{"compound": "PbSi₂C₃", "space_group": "Imm2, orthorhombic", "system": "+2.4% strain along the [010] axis, no transverse cell relaxation", "method": "PBE0@PBE", "calculated band gap [eV]": 1.9}